Calculations on an O atom (bonded to 3 In and 1 Zn; 3.63 Å from the defect) at an O vacancy (charge 0; the missing O was bonded to 2 Ga and 1 Zn; nearest metals Zn at 1.5 Å, Ga at 1.5 Å, Ga at 2.6 Å, In at 3.3 Å and In at 3.8 Å) in low-density amorphous InGaZnO₄ (5.24 g/cm³) with r²SCAN (remark: not checked against measurements; a learned potential made the glass; includes a lasting rearrangement of the glass; with the core hole its sign may differ) yield an initial-state O 1s binding-energy shift (relative to its element's mean in the defect-free film) of -0.25 eV and an initial-state O 1s binding-energy shift (relative to the same atom without the defect) of -0.12 eV.